First-principles data

DD-RSH-CAM run on zinc-blende GaSb, ruthenium-on-gallium substitution (remark: an unsure finite-size correction; a charge may not be stable; not converged with the cell's size) finished: zero phonon line (hole capture at charge -1) = 0.78 eV, relaxation energy (hole capture at charge -1) = 0.31 eV, mean phonon energy (hole capture at charge -1) = 15 meV, lower bound on the Huang Rhys factor (hole capture at charge -1) = 20.8, classical barrier to nonradiative capture (hole capture at charge -1) = 0.17 eV, emission peak if radiative (hole capture at charge -1) = 0.46 eV